First-principles data

* Ca2CdSeO6 (R3, #146), using the Ca2CdTeO6 cell parameters: r2SCAN+D3(BJ) mean electronic relative permittivity 4.220, long-wavelength refractive index (mean over directions) 2.054
* BeCd3SeTe3 (Amm2, #38): r2SCAN volume 30.2 Å³ per atom
* Rb2VI3F (Immm, #71), using the K2VI3F cell parameters: HSEsol magnetic moment 0.43 μB per atom
* Hg2Cd4S3Se3 (P3m1, #156): PBEsol (remark: without LO-TO splitting) highest zone-center phonon 283 cm⁻¹